First-principles data

Cs₂Pb₂Cl₃Br₃ [P4̄m2] (biaxial ε∥ = +1%, (001) plane) was studied in PBE (remark: doubtful), where its total energy per atom referenced to zero strain equals 1.010 meV atom⁻¹. Ti₈CN₃ [P2/m] (uniaxial strain ε = +1.5% along [010]) was studied in PET-MAD-S 1.6 (machine-learned potential), where its total energy per atom referenced to zero strain equals 2.914 meV atom⁻¹ and its uniaxial stress σ (positive in tension) equals 4.894 GPa. ScGaN₂ [R3̄m] was studied in PBE+D2, where its calculated smallest direct gap equals 2.664 eV. ScTaO4 [P-4m2] was studied in HSEsol, where its calculated electronic band gap equals 4.1 eV. A 2D sheet of indium monotelluride was studied in PBEsol, where its calculated electronic band gap equals 1.6 eV. Within MACE-MPA-0 (machine-learned potential), CuPt-type InGaAs₂ (biaxial ε∥ = +1%, (0001) plane) is found to have a mean atomic volume of 27 Å³ per atom. BaPbHf2O6 [P4/mmm] (at 5 GPa) was studied in r²SCAN+rVV10, where its mean atomic volume equals 14 Å³ per atom. Within MACE-MPA-0 (machine-learned potential), InGaP2 [P3m1] is found to have a minimum optical phonon frequency ω_min at the Γ point (imaginary modes negative) of 68.75 cm-1. Al2PAs [P3m1] (-1% biaxial strain in the (0001) plane) was studied in HSE06@PBE, where its calculated electronic band gap equals 1.9 eV. Within r²SCAN, Ba₂TiPbO₆ [P4/mmm] is found to have a ΔHf of -2.6 eV per atom. PdCo₂Si₆ [P3̄m1] was studied in LDA, where its ρ_calc equals 5.488 g/cm^3, its mean NN distance equals 2.272 angstrom, its lattice parameter a equals 3.754 angstrom, its cell parameter along the c axis equals 9.736 angstrom and its average Pd-site bond length (8 nearest neighbors) equals 2.469 angstrom. Within vdW-DF, PbZn4Se5 [I4/mmm] (at 2 GPa) is found to have a calculated electronic band gap of 0.0 eV.